According to hybrid DFT (HSE06), Zr2InAl (P4/mmm) (remark: doubtful: the average over energy may be far from the value at the Fermi level itself, and can even change the other way) has a N(E) within ~0.4 eV of E_F of 0.519 states/eV per atom.

At the DFT-PBEsol level, Zr substituting for Ba (9-fold site) in Ba2CaAu (P4mm) (1 in 16) shows a N(E) within ~0.4 eV of E_F of 1.031 states/eV per atom.

At the DFT (r2SCAN) level, a neutral Al-on-Y antisite (12-fold site) in Y3Co2Al9 (C2/m) (28-atom cell) shows a N(E) within ~0.4 eV of E_F of 0.384 states/eV per atom.

At the DFT-PBEsol level, a neutral Pd interstitial in RhPd3Ge4 (Pm) (32-atom cell) shows a N(E) within ~0.4 eV of E_F of 0.272 states/eV per atom.